First-principles data

Calculations on Ga incorporated on the Si sublattice adjacent to B incorporated on the Si sublattice in 4H-silicon carbide (polytype 4H, defect charge -1, local symmetry C1) with HSE06 at r2SCAN's lattice yield a shortest B–C bond length at the defect (96-site supercell, single k-point) of 1.678 Å.